(11-20)-oriented lithium niobate-type zinc metagermanate surface, 7.6 Å slab
functional: PBE+D3
ionization energy: 7.18 eV

(11-20)-oriented CdMnTe2 surface (P3m1), 9.0 Å slab
functional: PBE
remark: not the ground state
largest on-site spin moment: 4.710 μB

(100)-oriented Co2Si2Zr surface (I4/mmm), 7.4 Å slab
functional: LDA
vacuum work function: 4.77 eV

LaP4Y3 (I4/mmm), neutral La antisite on the Y site (site 1 of 2), relative to the pure elements, supercell of 32 atoms
functional: PBE
formation energy E_f: 0.15 eV

(001)-oriented As2CoNi surface (Pnnm), 9.1 Å slab
functional: PBE
density of electronic states g(E) within roughly 0.4 eV on either side of the Fermi level: 0.691 states/eV per atom

C6Si5Sn (P3m1), neutral Si vacancy (site 3 of 5), relative to the pure elements, supercell of 48 atoms
functional: MACE-MPA-0 (machine-learned potential)
formation energy E_f: 5.57 eV

AgCu2Sn (P21/m)
functional: PET-OMAD-S (machine-learned potential)
wavenumber of the lowest-lying optical phonon at the Brillouin zone centre (negative if imaginary): 63.61 1/cm

Ag4Al5Cu (P-6m2)
functional: PET-OMat-S (machine-learned potential)
elastic stiffness coefficient c44: 33.39 GPa

(11-20)-oriented NaSbSeTe surface (R3m), 6.3 Å slab
functional: HSE06@PBE
CBM depth below vacuum: 3.77 eV

ZnInGaTe4 (I-4)
functional: SevenNet-l3i5 (machine-learned potential)
enthalpy of formation: -0.40 eV per atom

BeNaSb (P63/mmc), substitutional B on the Be site, doped at 1 in 8, biaxially strained by -1.6% in the (0001) plane
functional: HSE06
theoretical gap between the highest occupied and lowest unoccupied levels: 0.000 eV

WSSe (Cm), sheet, 1 layer
functional: PBE+D3(BJ)
energy of cleavage: 0.60 J m-2

TiW (Cmmm), (010) surface, 6.8 Å film
functional: optB88-vdW
remark: doubtful: it includes the strain energy of another functional's geometry
γ_surf: 2.60 J m-2

C2SiTa (P3m1), substitutional vanadium on the Ta site, on 1 of 9 sublattice sites
functional: PBEsol
density of electronic states g(E) within roughly 0.4 eV on either side of the Fermi level: 0.411 states/eV per atom

CoMoSi (F-43m)
functional: PBE
total magnetic moment per atom: 0.26 μ_B/atom

RbGaF4, (100) film, about 7 Å thick (on the ordered crystal's own axes)
functional: LDA
unit-cell parameter a: 3.440 Å
lattice constant b: 7.452 Å